SevenNet-0 (machine-learned potential) gives Au3GaSr (P4/nmm) a volume of 23.0 Å³/atom. BLYP predicts that As3B2In2N (Amm2) (under 6 GPa) has a calculated band gap of 0.00 eV. DFT-r2SCAN predicts that RbScSSe (R3m) has an elastic Debye temperature of 310.3 K. SevenNet-0 (machine-learned potential) predicts that AgEuMg2Si (I4mm) has a bulk modulus of 47 GPa.